Simulation summary

The tin impurity atom on the (0001) facet of hexagonal ruthenium (Ru) (P6_3/mmc) (unreconstructed vicinal (01-19) surface with alternating A and B steps, mean terrace width 10.5 Å, Sn substituting for an edge Ru atom of the close-packed B step (triangular microfacet), one Sn per 8.1 Å of step length) was studied in DFT-PBEsol (remark: converged only to about 0.04 eV), where its change in the work function from the clean surface's equals -0.01 eV.
Within DFT-r2SCAN, an In atom (neighbours O at 2.09, 2.10, 2.17, 2.21, 2.32 and 2.40 Å; nearest metal Zn at 3.06 Å; 7.09 Å from the defect) at an O vacancy holding one H (charge 0; as H on metal; the missing O was bonded to 1 In, 2 Ga and 1 Zn; nearest metals Ga at 1.8 Å, In at 2.5 Å, Ga at 2.6 Å, Zn at 2.6 Å and Zn at 3.3 Å) in amorphous InGaZnO4 of low density (5.53 g/cm³) (remark: a learned potential made the glass; it may ionize in a larger cell; this form is never the stable one in HSE06) is found to have a net s spin on the atom (in its PAW sphere) of 0.002 electrons, a net p spin on the atom (in its PAW sphere) of 0.000 electrons and a net d spin on the atom (in its PAW sphere) of 0.000 electrons.
dissociative ionization of gas-phase CoO2 by electron impact to give CoO⁺ + O + 2e⁻ was studied in B2GP-PLYP-D3(BJ)//ωB97X-D3(BJ) (remark: not checked against measurements; a ground state's spin is unsure), where its thermochemical threshold energy at 0 K equals 12.04 eV.
Within transition-state theory on HSE06-D3(BJ)//r2SCAN+rVV10, bis(cyclopentadienyl)dimethylhafnium adsorbed on a full inhibitor layer of acetic acid (bound by AcOH + OH* → C2H3O2* + H2O; 3.4 per nm²), less one molecule per cell, on a-SiO2 (4.1 OH/nm²) (lateral cell area 1.45 nm², under 10 Pa of gas) (remark: not checked against measurements; one patch of a glass that a learned potential made; the slab has a lower form; with estimated vibrations) is found to have a log10 of the equilibrium fractional coverage by the intact molecule, ignoring reactions (250 °C) of -6.6.
a freestanding ZrO2 membrane with (-111) faces and 6 cation layers, derived from the monoclinic P21/c polymorph (2 substitutional La (surface-layer Zr site) and 1 V_O per 44 Å² supercell, clean slab) was studied in one-shot HSE06 on r2SCAN+rVV10 orbitals and geometries (remark: the same calculation in r2SCAN+rVV10 missed its lab check), where its segregation energy from the film's middle (negative if favorable) equals -1.468 eV per La.
The 90-degree Shockley partial in cubic silicon (Si) (Fd-3m) (Burgers vector 1/6⟨112⟩, line along ⟨110⟩, glide plane (111), core structure: glide set, with the double-period reconstruction, dipole array with cores 19 Å apart) was studied in dielectric-dependent r2SCAN hybrid on r2SCAN geometries (remark: not checked against measurements), where its line energy (core, elastic and stacking fault parts) equals 0.554 eV/Å.
Within DFT-r2SCAN, Be-doped wurtzite AlN with 18.8% cation substitution and compensating N vacancies on 6.25% of N sites (zero pressure, one Al39Be9N45 SQS) (remark: not checked against measurements) is found to have a lattice constant a of 3.090 Å and a lattice constant c of 4.914 Å.
a t-HfO2 (101) slab in vacuum (P42/nmc, 5 cation layers) (indexed with a = 3.6 Å, b = 3.6 Å, c = 5.2 Å, clean slab biaxially strained by -1.5%) was studied in r2SCAN+rVV10 (remark: not checked against measurements; the k-mesh can miss a band edge), where its electron affinity (from the bulk band edge, mean of both faces) equals 2.58 eV.
Within PBE0-D3(BJ)//ωB97X-D3(BJ), the gas-phase reaction MoCl5 + SiH3OSiOSiH3 → Mo(SiCl(OSiH3)2)Cl4 (second reactant: a molecular model of a twofold Si, which is a silylene; surface modeled: silica) (remark: not checked against measurements; the new group bends back onto the metal, which a surface may not allow) is found to have a reaction enthalpy at 298 K of -229.3 kJ/mol.
the reaction MoH2Cp2* → MoH2(cyclo[CCHCHCHCH])(Cp)* + H* on Mo(321) was studied in rev-vdW-DF2 (remark: this method puts whole depositions too far uphill), where its reaction energy (each species adsorbed separately) equals -1.48 eV.
Within DFT-r2SCAN, a monolayer of SnSe isostructural with SnS (+4% isotropic in-plane strain, all dipoles reversed in unison, cell fixed along the path) (remark: not checked against measurements) is found to have a switching barrier of 179.17 meV per 4-atom cell.
Within LAK on r2SCAN geometries, a hydroxyl's H at interstitial H (charge -1; with two electrons trapped on metals) in amorphous 10:1:1 indium-gallium-zinc oxide (remark: such values missed their lab check, which had only other elements; a learned potential made the glass; most sites may ionize in a larger cell; some sites aren't minima in HSE06; most sites include a lasting rearrangement of the glass; most sites are probably less stable than at charge +1) is found to have a size of the quadrupole coupling C_Q of ²H (mean over 17 sites) of 0.246 MHz, a size of the quadrupole coupling C_Q of ²H (lowest of 17 sites) of 0.169 MHz, a size of the quadrupole coupling C_Q of ²H (highest of 17 sites) of 0.291 MHz, a scatter (1σ) of the size of the quadrupole coupling C_Q of ²H (over 17 sites) of 0.035 MHz, a size of the quadrupole coupling C_Q of ²H (mean over the 4 sites where its O is bonded to 2 In) of 0.214 MHz and a size of the quadrupole coupling C_Q of ²H (mean over the 3 sites where its O is bonded to 2 In and 1 Zn) of 0.252 MHz.
gaseous MoO2(NEt2)⁻ (singlet, anion of: (diethylamido)dioxomolybdenum) was studied in ωB97M-V//ωB97X-D3(BJ), where its electronic energy of the triplet relative to the singlet equals 0.33 eV.
Within r2SCAN+rVV10, the band of the scissor of CH2 bonded to C and N (mixed with the antisymmetric deformation of CH3 bonded to C; 3 modes per cell) at the reacting site after the step Ge-H* + Hf(NEtMe)4 → Ge-Hf(NEtMe)3* + HNEtMe on 2×1-reconstructed (100) face of germanium with one hydrogen atom chemisorbed on every dimer atom (cell area 1.3 nm²) (remark: the product may have lower forms) is found to have a share of the named motion in the band of 52 %.
Within r2SCAN+rVV10, H2 adsorbed on W(110) with a (2×1) array of threefold-coordinated O adatoms at a coverage of 0.5 ML (1.13 nm² supercell) (remark: not checked against measurements) is found to have a molecular adsorption energy (negative if bound) of -0.06 eV.
Within ωB97M-V//ωB97X-D3(BJ), the gas-phase dissociative electron attachment e⁻ + Zr(OEt)2 → Zr(OEt)⁻ + OEt (remark: not checked against measurements; a ground state's spin is unsure; spin-contaminated; a structure keeps a stray imaginary mode) is found to have a thermochemical threshold energy at 0 K of 4.49 eV.
The reaction N-SiH(NMe2)2* + H → N-Si(NMe2)2* + H2 (hydrogen abstraction by a radical; following N-H* + SiH(NMe2)3 → N-SiH(NMe2)2* + HNMe2; the grafted Si is bonded to one NH of the surface) on β-Si3N4(0001) surface with 6.0 NH2/nm² and 6.0 NH/nm² (1.50 nm² surface cell) was studied in ωB97M-V//r2SCAN+rVV10 (remark: not checked against measurements; no saddle was found), where its overall barrier (largest rise from any state to a later one, desorption included) equals 0.05 eV.
Within transition-state theory on CCSD(T)//PBE0-D3(BJ), the gas-phase reaction Mg(NMe2)2 + NH3 → Mg(NH2)(NMe2) + HNMe2 (remark: not checked against measurements; the saddle lies below the separated products; the reactants first form a complex; the barrier from the reactants' complex may be much higher; at the collision or kT/h limit) is found to have a log10 of the rate per molecule in s⁻¹ under 100 Pa of the co-reactant (400 °C) of 6.9.
An O atom (bonded to 1 In, 1 Ga and 2 Zn; 2.70 Å from the defect) at interstitial H (charge -1; as H on metal; nearest metals In at 1.8 Å, In at 2.2 Å, Zn at 2.4 Å, In at 2.5 Å and In at 3.1 Å) in amorphous 4:2:3 indium-gallium-zinc oxide was studied in DFT-r2SCAN (remark: such values missed their lab check; a learned potential made the glass; usually not the lowest form at this charge), where its quadrupole coupling C_Q of ¹⁷O equals -2.17 MHz and its field-gradient asymmetry η equals 0.70.
a shorted capacitor of tetragonal (P4mm) PbTiO3 (001) between Pt(001) electrodes (17 cation planes thick, ending in PbO, at -3% biaxial strain, fcc Pt strained to fit the film, abrupt single-domain model) was studied in r2SCAN+rVV10 (remark: this method missed its lab check; includes any change in the interface's bonding), where its change in the electron barrier on polarization switching (pointing away from the electrode minus toward it) equals 0.79 eV, its change in the electron barrier on polarization switching (pointing away from the electrode minus toward it, scaled to a thick film) equals 0.83 eV and its effective screening length equals 0.031 Å.
The reaction [C6H13S]* + MoO2Cl2 → Cl* + [C6H13S]MoO2Cl at a full inhibitor layer of hexanethiol (bound by HexSH + OH* → C6H13S* + H2O; 4.5 per nm²), less one molecule per cell, on a-Al2O3 (7.2 OH/nm²) (1.11 nm² supercell) was studied in r2SCAN+rVV10 (remark: not checked against measurements; one patch of a glass that a learned potential made; the separated products may be too high; the slab has a lower form), where its reaction energy (from the separated reactants to the separated products) equals 0.32 eV.
Within PBEsol + non-self-consistent spin-orbit coupling on rescaled r2SCAN geometries, a free-standing 0.66 nm thick (0001) film of NbSi2 (P6222) (3 atomic layers, 300 K, current along [11-20]) (remark: not checked against measurements) is found to have a ballistic conductance per width (Fermi level shifted by -0.2 eV) of 5.53 G₀/nm, a ballistic conductance per width (Fermi level shifted by -0.1 eV) of 4.52 G₀/nm, a ballistic conductance per width (Fermi level shifted by +0.1 eV) of 5.24 G₀/nm and a ballistic conductance per width (Fermi level shifted by +0.2 eV) of 5.40 G₀/nm.